Q: What does BEEF-vdW give for Nb5GaSn2 [#15] (remark: doubtful: it includes the strain energy of another functional's geometry)?
A: The heat of formation is -0.2 eV atom⁻¹.

Q: What does BEEF-vdW give for Mn3Pt [#221]?
A: The net magnetization is 0.5 μB/atom.

Q: What does HSE06 give for MgY5Sc4 [#123]?
A: The electronic density of states near the Fermi level (within about 0.2 eV) is 1.335 states/eV per atom.

Q: What does SOGGA give for the (001) surface of Rh2Ni3 [#71] (12.8 Å film) (remark: doubtful: it includes the strain energy of another functional's geometry)?
A: The surface energy is 2.6 J/m2.

Task: estimate the HISS+SOC result for the (10-10) surface of NiAs-type magnesium selenide [#194] (10.0 Å film).
Answer: conduction band minimum below the vacuum level 3.5 eV

Q: What does MACE-MPA-0 (machine-learned potential) give for LuCuIn [#189] (remark: without LO-TO splitting)?
A: The highest optical phonon frequency at Γ is 176 cm^-1.

Task: estimate the r2SCAN result for molybdenum substituting for zirconium (site 2 of 2) in SrHfZr2N4 [#160] (1 in 8) (remark: doubtful).
Answer: substitutional energy 3.2 eV

Task: estimate the HISS result for ZrTiGe [#139].
Answer: electronic density of states near the Fermi level (within about 0.2 eV) 0.741 states/eV per atom